Calculated properties

A (100) slab of Sr6MgAg (space group No. 139) (5.7 Å film) was studied in DFT (PBEsol), where its surface energy per unit area equals 0.42 J m-2.
A (010) slab of scandium sesquitelluride (space group No. 71) (11.5 Å film) was studied in BEEF-vdW (remark: doubtful: it includes the strain energy of another functional's geometry), where its surface energy per unit area equals 0.27 J m-2.
Within HSE06 hybrid DFT, a (100) slab of BaCaPt (space group No. 129) (7.1 Å film) (remark: doubtful: it includes the strain energy of another functional's geometry) is found to have a surface energy per unit area of 0.42 J m-2.
A (10-10) slab of NaSrBi (space group No. 189) (21.6 Å film) was studied in HSE06 hybrid DFT, where its surface energy per unit area equals 0.61 J m-2.
Within r2SCAN meta-GGA, the (100) surface of W4Mn (space group I4/m) (10.3 Å film) is found to have a surface energy per unit area of 3.40 J m-2.
Within r2SCAN meta-GGA, a (100) slab of SrCa2Pd2 (space group No. 127) (3.9 Å film) is found to have a surface energy per unit area of 0.66 J m-2.
A (010) slab of BaCaNi (space group No. 11) (8.3 Å film) was studied in DFT (PBEsol), where its surface energy per unit area equals 0.59 J m-2.
Within PET-MAD-S 1.6 (machine-learned potential), a (11-20) slab of Ti2SnN (space group No. 160) (4.6 Å film) is found to have a surface energy per unit area of 1.84 J m-2.
Within r2SCAN meta-GGA, a (010) slab of Ge9C (space group No. 8) (3.9 Å film) is found to have a surface energy per unit area of 0.84 J m-2.
A (10-11) slab of PtAg2 (space group No. 164) (4.6 Å film) was studied in r2SCAN meta-GGA, where its surface energy per unit area equals 1.48 J m-2.
Within r2SCAN+rVV10, a (101) slab of Ni2Cu (space group No. 141) (10.3 Å film) (remark: doubtful: it includes the strain energy of another functional's geometry) is found to have a surface energy per unit area of 2.68 J m-2.
Within r2SCAN+D3(BJ)-ATM, a (11-20) slab of YScCu2Ga2 (space group No. 164) (8.5 Å film) (remark: doubtful: it includes the strain energy of another functional's geometry) is found to have a surface energy per unit area of 1.87 J m-2.
A (100) slab of MoGeSi (space group No. 129) (6.8 Å film) was studied in DFT (PBEsol), where its surface energy per unit area equals 2.25 J m-2.
Within HSE06 hybrid DFT, a (010) slab of CsPdTe (space group No. 12) (9.1 Å film) (remark: doubtful: it includes the strain energy of another functional's geometry) is found to have a surface energy per unit area of 0.52 J m-2.
A (100) slab of K2NaNbSe4 (space group No. 121) (8.0 Å film) was studied in DFT (PBEsol) (remark: doubtful: the cells may differ in a second way, such as a distortion that only some of them made, so their differences needn't come from the stated change), where its surface energy per unit area equals 0.19 J m-2.
Within DFT (PBEsol), the (001) surface of TiPdAu2 (space group Pmmn) (9.9 Å film) is found to have a surface energy per unit area of 1.52 J m-2.
Within r2SCAN meta-GGA, a (010) slab of CaMgNi2In4 (space group No. 38) (10.5 Å film) is found to have a surface energy per unit area of 1.06 J m-2.
Within vdW-DF-C09, a (110) slab of Rh2NiGe (space group No. 225) (6.2 Å film) (remark: doubtful: it includes the strain energy of another functional's geometry) is found to have a surface energy per unit area of 2.07 J m-2.
The (001) surface of orthorhombic LaYO3 (space group Pnma) (8.8 Å film) was studied in r2SCAN+D3(BJ)-ATM, where its surface energy per unit area equals 1.37 J m-2.
Within r2SCAN+SOC, a (11-20) slab of yttrium hypocarbide (space group No. 164) (5.3 Å film) (remark: doubtful: it includes the strain energy of another functional's geometry) is found to have a surface energy per unit area of 1.34 J m-2.
Within r2SCAN+rVV10, the (10-10) surface of ScZr2Zn6 (space group P6/mmm) (6.4 Å film) is found to have a surface energy per unit area of 2.00 J m-2.
Within r2SCAN meta-GGA, the (10-10) surface of SrAu2Ga (space group P63/mmc) (11.7 Å film) is found to have a surface energy per unit area of 1.04 J m-2.
A (101) slab of Ba2Sr2Zn (space group No. 139) (12.1 Å film) was studied in r2SCAN meta-GGA, where its surface energy per unit area equals 0.50 J m-2.
Within PET-OMAD-S (machine-learned potential), a (010) slab of LaAsP (space group No. 14) (13.4 Å film) is found to have a surface energy per unit area of 0.69 J m-2.
Within r2SCAN meta-GGA, a (010) slab of Sr2Zn3O5 (space group No. 71) (8.4 Å film) is found to have a surface energy per unit area of 0.79 J m-2.
Within DFT (PBEsol), a (110) slab of ZrPtZnIn (space group No. 216) (4.6 Å film) is found to have a surface energy per unit area of 1.26 J m-2.
A (100) slab of Sr2Pt4Si3 (space group No. 119) (4.1 Å film) was studied in r2SCAN meta-GGA, where its surface energy per unit area equals 1.11 J m-2.
Within MACE-MPA-0 (machine-learned potential), a (010) slab of VMo4 (space group No. 12) (8.7 Å film) is found to have a surface energy per unit area of 2.89 J m-2.
Within PET-MAD-S 1.6 (machine-learned potential), a (100) slab of In2AlAsSb2 (space group No. 119) (6.6 Å film) is found to have a surface energy per unit area of 0.58 J m-2.
Within mBEEF, the (100) surface of CuZrF6 (space group C2/m) (8.6 Å film) (remark: doubtful: it includes the strain energy of another functional's geometry) is found to have a surface energy per unit area of 0.66 J m-2.
Within EAM (force field), the (010) surface of Co4Pt3Ni (space group Immm) (7.5 Å film) is found to have a surface energy per unit area of 2.49 J m-2.
Within HSE06 hybrid DFT, a (10-11) slab of Co2Cu2Al (space group No. 166) (8.8 Å film) (remark: doubtful: it includes the strain energy of another functional's geometry) is found to have a surface energy per unit area of -0.71 J m-2.